Compound, Symmetry, Method, Shortest Al–neighbor distance in the first coordination shell [Å], Longest Al–X distance (X = first-shell neighbor) [Å]
monoclinic Al₃CoTi₄, Cm, r²SCAN, 2.542, 3.262
monoclinic SnAl₂ZnN₄, Pm, r²SCAN, 1.866, 2.019
monoclinic GaAlIn₂S₄, C2, GGA-PBEsol, 2.266, 2.280
monoclinic Al₂In₃P₂N₂As, Pm, r²SCAN, 1.886, 2.495